Computed values

bcc Mo(211) slab with one C adsorbate atom per surface supercell, 146 Å² surface cell | DFT (r2SCAN) | mean Mo-C bond length between added atoms and substrate 2.11 angstrom